{"compound": "ScIn2Al3N6", "space_group": "P31m", "system": "(10-10) surface, 14.8 Å film", "method": "DFT (PBE)", "remark": "doubtful: it includes the strain energy of another functional's geometry", "surface energy per unit area [J m-2]": 1.3}
{"compound": "MgMnN2", "space_group": "I-42d", "system": "(110) surface, 6.4 Å film", "method": "DFT (PBEsol)", "remark": "doubtful", "surface energy per unit area [J m-2]": 1.4}